| formula | space group | case | method | remark | result |
|---|---|---|---|---|---|
| Ba1 Na2 O2 | P-3m1 | - | BEEF-vdW | - | volume 17.6 Å³/atom |
| marcasite FeS₂ | Pnnm | P = 2 GPa | PBEsol+DMFT | - | largest local d moment surviving at long times in the paramagnet 0.018 Bohr magnetons; largest instantaneous d-shell magnetic moment 1.414 Bohr magnetons |
| MnRuNiAl | F-43m | - | GGA-PBEsol | - | ΔEf -0.32 eV per atom |
| C1 Si2 Sn5 | P3m1 | P = 8 GPa | optB86b-vdW | - | theoretical energy band gap 0.00 eV |
| C1 Ge4 Sn3 | P3m1 | - | HISS | - | volume 23.4 Å³/atom |
| Ca1 Ge1 H1 In1 | P3m1 | - | DFT-LDA | without LO-TO splitting | highest optical phonon frequency at Γ 1239 cm⁻¹ |
| Au1 Ba1 Sc1 Te3 | Cmcm | - | GGA-PBEsol | - | volume 29.1 Å³/atom |
| TaPd2Ni | P4/mmm | -3.6% biaxial strain in the (001) plane, other dimensions held | DFT-LDA | - | theoretical energy band gap 0.00 eV |
| CaPdCuZn | R3m | - | r2SCAN meta-GGA | - | ΔEf -0.41 eV per atom |
| F3 S1 Se2 Y3 | R32 | - | GGA-PBEsol | without LO-TO splitting | highest optical phonon frequency at Γ 366 cm⁻¹ |
| TaTiMo10 | C2/m | - | GGA-PBEsol | - | DOS within ~0.4 eV of EF 0.510 states/eV per atom; modulus of rigidity (Hill average) 111.0 GPa; VRH-averaged elastic modulus E 291.6 GPa; highest Gamma-point phonon wavenumber of the calculated cell 285.0 cm⁻¹; mixing energy relative to TiMo₅ and TaMo₅ in the Cmmm structure -1.789 meV/atom; Hill-averaged Poisson ratio 0.313 |
| Co2 Ni1 Pt1 | I4/mmm | -3% (100) biaxial strain | PET-OMat-S (machine-learned potential) | - | lowest zone-center optical phonon frequency (negative if imaginary) 170.5 cm⁻¹ |
| Au1 Mg4 Rh1 | P4/mmm | - | r2SCAN meta-GGA | - | volume 17.7 Å³/atom |
| C1 N2 V3 | Ima2 | lattice parameters set to Ta₃CN₂ values | r2SCAN meta-GGA | - | mean nearest-neighbour (NN) spacing 2.017 Å; V-site bond distance averaged over the first neighbor shell 2.159 Å |
| Mg1 O3 Zn2 | Immm | - | optB86b-vdW | - | energy relative to the P-3m1 phase -2.40 meV/atom |
| O2 Sb1 Sc6 Ta1 | Fm-3m | - | DFT-LDA | - | ΔEf -1.54 eV per atom |
| BaSrBiTaO6 | Cm | - | HSE06 hybrid DFT | - | lowest zone-center optical phonon frequency (negative if imaginary) -25.18 cm⁻¹ |
| Ag1 Pt2 Sc1 | I4/mmm | - | PET-MAD-S 1.6 (machine-learned potential) | - | volume 16.5 Å³/atom |
| Cs2 F4 Sr1 | I4/mmm | -0.5% (001) biaxial strain | PBEsol+D3(BJ) | - | volume 21.9 Å³/atom |
| MgCdZn3Te5 | R3m | - | r²SCAN+rVV10 | - | volume 30.4 Å³/atom |
| Cd1 Mg2 Se4 Zn1 | R3m | - | HSE06 hybrid DFT | - | volume 26.1 Å³/atom |
| Al3 As1 In1 Sb3 | Cm | P = 1 GPa | HSE06 hybrid DFT | - | distance from As to its farthest first-shell neighbor 2.551 Å; relative change in volume ΔV/V0 -1.701 % |
| S3 Se1 Sn1 Sr2 | Ama2 | - | r2SCAN meta-GGA | - | ΔEf -1.60 eV per atom |
| Ca1 Fe2 Si2 | I4/mmm | +1% uniaxial deformation along [100] | SCAN+rVV10 | - | volume 15.3 Å³/atom |